Simulation summary

Task: estimate the harmonic transition-state theory on r2SCAN+rVV10//rev-vdW-DF2 result for SiN* dissociation to N* and Si* on the Ru(0001) surface (remark: the same calculation in rev-vdW-DF2 missed its lab check on barriers).
Answer: 200 °C forward rate constant, log10(k/s⁻¹) 8.7, 300 °C forward rate constant, log10(k/s⁻¹) 9.4, 400 °C forward rate constant, log10(k/s⁻¹) 9.8 and base-10 logarithm of the per-site reverse rate constant in s⁻¹ at 300 °C and unit coverages 3.6

Task: estimate the harmonic transition-state theory on r2SCAN+rVV10//rev-vdW-DF2 result for CH<sub>3</sub>CHC(O)CHCHCCH(ads) → CH<sub>2</sub>CHC(O)CHCHCCH(ads) + H(ads) on the Mo(110) surface (remark: the same calculation in rev-vdW-DF2 missed its lab check on barriers).
Answer: 200 °C forward rate constant, log10(k/s⁻¹) 9.1, 300 °C forward rate constant, log10(k/s⁻¹) 9.7, 400 °C forward rate constant, log10(k/s⁻¹) 10.1 and base-10 logarithm of the per-site reverse rate constant in s⁻¹ at 300 °C and unit coverages 3.0